Calculated properties

## wurtzite zinc monoxide in P6_3mc, hexagonal, substitutional Cd on the Zn site
DD-RSH-CAM results
distance from the Cd atom to its nearest neighbour, O (charge +2): 2.06 Å
displacement of the Cd atom from the lattice site (charge +2): 0.59 Å
distance from the Cd atom to its nearest neighbour, O (charge 0): 2.14 Å
displacement of the Cd atom from the lattice site (charge 0): 0.01 Å

## rock-salt magnesium monoxide, substitutional Cd on the Mg site
r2SCAN results
remark: this charge state isn't settled
distance from the Cd atom to its nearest neighbour, O (charge +2): 2.17 Å
displacement of the Cd atom from the lattice site (charge +2): 0.00 Å

## t-zirconium(IV) oxide, substitutional Cd on the Zr site
DD-RSH-CAM results
remark: this charge state isn't settled
distance from the Cd atom to its nearest neighbour, O (charge +2): 2.22 Å
displacement of the Cd atom from the lattice site (charge +2): 0.06 Å
distance from the Cd atom to its nearest neighbour, O (charge 0): 2.21 Å
displacement of the Cd atom from the lattice site (charge 0): 0.03 Å
distance from the Cd atom to its nearest neighbour, O (charge -2): 2.23 Å
displacement of the Cd atom from the lattice site (charge -2): 0.00 Å

## α-quartz silicon(IV) oxide, substitutional Cd on the Si site
HSE06 results
remark: this charge state isn't settled
distance from the Cd atom to its nearest neighbour, O (charge +3): 2.10 Å
displacement of the Cd atom from the lattice site (charge +3): 2.23 Å
distance from the Cd atom to its nearest neighbour, O (charge +2): 2.02 Å
displacement of the Cd atom from the lattice site (charge +2): 2.10 Å
distance from the Cd atom to its nearest neighbour, O (charge +1): 1.96 Å
displacement of the Cd atom from the lattice site (charge +1): 1.09 Å